{"compound": "TaW", "space_group": "P21/m", "method": "DFT-r2SCAN", "mean distance between the tantalum site and the 14 closest atoms [angstrom]": 2.982}